Simulation summary

Compound	Symmetry	Method	Remark	E_f [eV/atom]
PtTi2V	P4/mmm, #123	DFT (LDA)	-	-0.55
Ba2ClP	R-3m, #166	DFT-PBEsol	-	-1.71
Ta2TiSiC4	P3m1	DFT-r2SCAN	-	-0.17
BMg3N3	P63/mmc, #194	MACE-MPA-0 (machine-learned potential)	-	-0.93
AuMoV2	P4/mmm, #123	PET-OMAD-S (machine-learned potential)	-	-0.08
Fe2PbSn	Imm2, #44	AM05	doubtful: it includes the strain energy of another functional's geometry	0.18
Mg2SSe3Zn2	C2, #5	PET-OMat-S (machine-learned potential)	-	-1.00
Li2CaCd2Te4	C2/m	r²SCAN+SOC	doubtful: it includes the strain energy of another functional's geometry	-0.95